Computed values

| Crystal | Symmetry | System | Method | Remark | H binding energy (one added atom) [eV] | Relaxation volume of one H interstitial [Å^3] | Change in total magnetic moment of the cell on adding one H atom [μB] |
|---|---|---|---|---|---|---|---|
| Li9Rh11Ga24 | C2/m | interstitial H | r2SCAN meta-GGA | - | -0.30 | 3.1 | 0.00 |
| ScFe<sub>2</sub>Si<sub>2</sub> | #139 | interstitial H | r2SCAN meta-GGA | - | -0.57 | 1.8 | 0.10 |
| ZrTa3C4 | C2/m | interstitial H | r2SCAN meta-GGA | - | -1.77 | 3.1 | 0.00 |
| aluminum orthoborate (AlBO<sub>3</sub>) | #15 | interstitial H | r2SCAN meta-GGA | - | -4.21 | 7.7 | 1 |
| Tm<sub>5</sub>Pd<sub>2</sub>Cd | #140 | interstitial H | r2SCAN meta-GGA | 4f moments left out | 1.25 | -1.3 | -1.02 |
| ReAlSi | I4mm | interstitial H | r2SCAN meta-GGA | - | -1.65 | 3.4 | 0.00 |
| ZrCu<sub>4</sub>Al<sub>8</sub> | #139 | interstitial H | r2SCAN meta-GGA | - | -0.77 | 2.9 | 0.00 |
| La3CuAl5 | P-62m | interstitial H | r2SCAN meta-GGA | - | 0.87 | -0.8 | 1.48 |